Calculated properties

SG4 predicts that Zn substituting for Mg in MgSc2In (space group Fm-3m) (1 in 8) has a DOS near EF (about ±0.4 eV) of 0.788 states/eV per atom.
DFT (PBEsol) gives a neutral In-on-Ga antisite (InGa) in GaInCu2Pd2Hf2 (space group P-4m2, #115) (32-atom supercell) a DOS near EF (about ±0.4 eV) of 0.380 states/eV per atom.
DFT (r2SCAN) gives ZnNb4Si (space group P4/mcc, #124) a cell length a of 6.225 angstrom and a c-axis lattice parameter of 5.106 angstrom.
hybrid DFT (HSE06) gives the (10-10) surface of RhCo2NiAl4 (space group R-3m) (3.5 Å film) (remark: doubtful) a work function Φ of 4.2 eV.
hybrid DFT (HSE06) predicts that AlCsSe2 (space group Ama2, #40) has a theoretical band gap of 3.6 eV.
DFT (r2SCAN) predicts that a (111)-oriented surface of AlY3 (space group Pm-3m, #221) (5.4 Å thick film) (remark: doubtful) has a DOS near EF (about ±0.2 eV) of 1.484 states/eV per atom.
DFT (PBEsol) gives a (001)-oriented surface of Ni5Pt2 (space group C2/m, #12) (5.7 Å thick film) a DOS near EF (about ±0.2 eV) of 1.671 states/eV per atom, a spin polarization near the Fermi level of -64.25 % and a maximum spin magnetic moment on a single atom of 0.847 Bohr magnetons.
DFT (r2SCAN) gives the (001) surface of Ti5NbRu6 (space group Immm) (6.5 Å film) a DOS near EF (about ±0.2 eV) of 0.704 states/eV per atom.
DFT (PBEsol) predicts that S replacing Te (STe) (site 1 of 2) in mitrofanovite Pt3Te4 (1/16 substitution) has a DOS near EF (about ±0.4 eV) of 0.334 states/eV per atom.
DFT (PBEsol) predicts that GaCsP (space group Immm, #71) has a DOS near EF (about ±0.2 eV) of 0.286 states/eV per atom, a VRH shear modulus G of 13.69 GPa, an isotropic Young's modulus in the Voigt–Reuss–Hill (VRH) scheme of 34.28 GPa, a ν (Hill average) of 0.252, a speed of sound (longitudinal, polycrystalline) of 3.174 km/s and a transverse wave speed cT in a polycrystalline solid of 1.828 km/s.
DFT (PBEsol) predicts that a neutral Pb interstitial in Pb2HfTiO6 (space group Cm) (30-atom cell, from the pure elements) (remark: doubtful: the cell, or its vacuum, may be too small for this result) has an E_form of 6.2 eV.
DFT (r2SCAN) predicts that Nb replacing W (NbW) (next to 3 Ge and 7 Si) in W3GeSi5 (space group Fmm2, #42) (Nb doping level: 8.33%) has a cell length a of 4.575 angstrom, a length of lattice vector b of 13.72 angstrom, a c-axis lattice parameter of 7.894 angstrom, an average of the 10 shortest interatomic distances from the doping site of 2.646 angstrom and a ΔV/V (per-atom volumes) of 0.601 %.
SCAN predicts that NiCuBaP4 (space group I-4m2, #119) has a DOS near EF (about ±0.4 eV) of 0.230 states/eV per atom.
DFT (LDA) gives Cd2OsC6N6 (space group P-31m, #162) a theoretical widest band gap in the vicinity of the Fermi level of 2.367 eV and a theoretical energy gap between occupied and unoccupied states of 2.367 eV.
DFT (r2SCAN) gives a neutral Ru monovacancy (VRu) (site 3 of 4) in Ru9WTa2 (space group P4/mmm, #123) (48-atom supercell) an average displacement of first-nearest-neighbor atoms away from the defect site of -0.018 angstrom and a largest host-atom relaxation distance of 0.060 angstrom.
HISS predicts that the (001) surface of Pb4SSe3 (space group P21/m) (12.1 Å film) has a theoretical band gap of 1.7 eV.